HgZnGaSb2 (P2/m)
functional: DFT-PBE
energy of formation: 0.1 eV per atom

O4 Pa1 Y1 (I4_1/amd)
functional: MACE-MPA-0+D3(BJ) (machine-learned potential)
lowest optical phonon at the zone centre (negative if imaginary): 133.7 cm⁻¹

ordered Hf0.5Ti0.5O2 (Pmmn), pressurized to 5 GPa
functional: DFT-PBE
calculated band gap: 2.3 eV
observed: Hf0.5Ti0.5O2 (orthorhombic, Pbcn): optical gap = 3.42 eV (nanostructure, nanocrystalline sputtered film, allowed indirect transition, optical transmission)

4H-carborundum
functional: DFT-PBE
hole mass (harmonic mean over directions): 0.612 m_e
observed: hole mass = 1 m_e (4H, 300 K)